crystal & symmetry & case & functional & λ_ep \\
\hline
ScZrC₂ & R3̄m & spin-orbit: if heavy & linear response in r²SCAN & 0.45 \\